{"formula": "monoclinic Ta₂NbSe₆", "sg": "#12", "xc": "r2SCAN+rVV10", "plasma frequency [eV]": 2.61, "rms Fermi velocity [×10⁵ m/s]": 3.81, "resistivity times mean free path [×10⁻¹⁶ Ω m²]": 29.3, "lowest plasma frequency [eV]": 1.12, "highest plasma frequency [eV]": 4.04, "resistivity times mean free path along best axis [×10⁻¹⁶ Ω m²]": 13.0}
{"formula": "tetragonal NiPd₂Zn", "sg": "#139", "xc": "r²SCAN", "plasma frequency [eV]": 5.47, "rms Fermi velocity [×10⁵ m/s]": 3.96, "resistivity times mean free path [×10⁻¹⁶ Ω m²]": 10.3, "lowest plasma frequency [eV]": 5.16, "highest plasma frequency [eV]": 6.04, "resistivity times mean free path along best axis [×10⁻¹⁶ Ω m²]": 10.2}
{"formula": "orthorhombic LaCe₂Rh₂Pd₂Si₄", "sg": "#71", "xc": "r²SCAN", "plasma frequency [eV]": 2.05, "rms Fermi velocity [×10⁵ m/s]": 2.19, "resistivity times mean free path [×10⁻¹⁶ Ω m²]": 29.5, "lowest plasma frequency [eV]": 1.94, "highest plasma frequency [eV]": 2.20, "resistivity times mean free path along best axis [×10⁻¹⁶ Ω m²]": 25.1}
{"formula": "monoclinic Ca₃Ag₄Zn₄", "sg": "#12", "xc": "r²SCAN", "plasma frequency [eV]": 4.93, "rms Fermi velocity [×10⁵ m/s]": 6.78, "resistivity times mean free path [×10⁻¹⁶ Ω m²]": 14.6, "lowest plasma frequency [eV]": 4.46, "highest plasma frequency [eV]": 5.55, "resistivity times mean free path along best axis [×10⁻¹⁶ Ω m²]": 11.5}